B2 N4 Sc3 [Immm] was studied in DFT (r2SCAN), where its shear modulus equals 100 GPa and its Young's modulus equals 256 GPa.

YIr2In [Fm-3m] was studied in DFT (r2SCAN), where its shear modulus equals 68 GPa and its Young's modulus equals 180 GPa.

Within DFT (r2SCAN), K1 Rh2 Te2 [I4/mmm] (ISPIN = 1) is found to have a shear modulus of 13 GPa and a Young's modulus of 36 GPa.

V6WRe [P4/mmm] was studied in DFT (r2SCAN), where its shear modulus equals 47.5 GPa and its Young's modulus equals 134 GPa.

Within DFT (r2SCAN), NaAsF6 [Fm-3m] is found to have a shear modulus of 10.5 GPa and a Young's modulus of 28 GPa.

F1 Ge1 Na2 O5 Ta1 [Pc] was studied in DFT (r2SCAN), where its shear modulus equals 86.8 GPa and its Young's modulus equals 208 GPa.

Within DFT-PBE, Mg2Ag [P-62m] is found to have a shear modulus of 25 GPa and a Young's modulus of 64 GPa.

Within DFT (r2SCAN), Pa1 Pt1 Si1 [P-3m1] is found to have a shear modulus of 65 GPa and a Young's modulus of 173 GPa.

Within DFT (r2SCAN), Li2ThGe2 [P4/nmm] (no spin) is found to have a shear modulus of 36 GPa and a Young's modulus of 92 GPa.

Within DFT (r2SCAN), Cu1 Ni3 O4 [Cmmm] is found to have a shear modulus of 85 GPa and a Young's modulus of 223 GPa.

Within DFT (r2SCAN), Ba1 Pb5 Rh3 [P6/mmm] is found to have a shear modulus of 15 GPa and a Young's modulus of 41 GPa.

Al1 B2 Fe1 O6 [R-3] was studied in r2SCAN+U, where its shear modulus equals 124 GPa and its Young's modulus equals 312 GPa.